r2SCAN run on Al replacing Co at the Σ5 (310) symmetric tilt boundary about [001] in fluorite-structured CoSi2, replacing cobalt 0.2 Å from the grain-boundary plane, one solute atom for every 0.89 nm² (remark: not checked against measurements) finished: segregation energy from a substitutional site in bulk CoSi2 (negative if bound) = -2.25 eV